First-principles data

[r2SCAN+rVV10] NaPdPCl6 (P1, No. 1): heat of formation = -1.09 eV/atom
[r²SCAN] BeNiN (P-6m2, No. 187): heat of formation = -0.47 eV/atom
[r²SCAN] Hf3CuH4 (P4/mmm): heat of formation = -0.43 eV/atom
[r2SCAN+rVV10] Tl6SeCl4 (P4/mnc): heat of formation = -0.99 eV/atom
[r²SCAN] CaGaAlSi2 (P3m1, No. 156): heat of formation = -0.31 eV/atom
[r²SCAN] Na3Zn2SbO6 (C2/m, No. 12): heat of formation = -1.78 eV/atom
[r2SCAN+rVV10] K2NiP (P21/m, No. 11): heat of formation = -0.39 eV/atom
[r2SCAN+rVV10] Ba2HfS4 (I4/mmm): heat of formation = -2.26 eV/atom
[r²SCAN] LiPSe2 (Pm, No. 6): heat of formation = -0.57 eV/atom
[r²SCAN] Sc2B (Pnma, No. 62): heat of formation = -0.16 eV/atom
[r2SCAN+rVV10] PdPtPo2 (P-3m1, No. 164): heat of formation = -0.21 eV/atom
[r2SCAN+rVV10] Ag2HgSiSe4 (Pc, No. 7): heat of formation = -0.30 eV/atom
[r²SCAN] Sr2CuZnSi2 (P-6m2, No. 187): heat of formation = -0.46 eV/atom
[r²SCAN] Rb2LiAlF6 (P63mc, No. 186): heat of formation = -3.46 eV/atom
[r²SCAN] CsHS (P4/nmm, No. 129): heat of formation = -0.92 eV/atom [expt.: CsHS (Pm-3m): formation enthalpy -263 kJ/mol (298 K)]
[r²SCAN] Na3AsS4 (R3c): heat of formation = -0.92 eV/atom